Simulation summary

Task: estimate the PBEsol result for Cu₃InSn₃Bi [Pmm2] (on the lattice of Au3InSn3Bi) (remark: doubtful: a control may not isolate what it is meant to, or may not be quite as described).
Answer: average nearest-neighbor distance 2.679 Å and mean distance d_avg of the 6 nearest atoms from the Cu site 2.805 Å

Q: What does PBEsol+DMFT give for Mg₂CoO₃ [Immm] (remark: not the ground state)?
A: The calculated band-gap energy is 4.41 eV.

Q: What does r²SCAN+rVV10 give for Zr₅Se₈Te₂ [P3m1] (-2% biaxial strain in the (0001) plane)?
A: The ε⊥ (normal to the (0001) plane) is 0.982 %.

Q: What does MACE-MPA-0 (machine-learned potential) give for Ru₄CoAl₃ [P4/mmm] (remark: not the ground state)?
A: The θD^el is 519.9 K.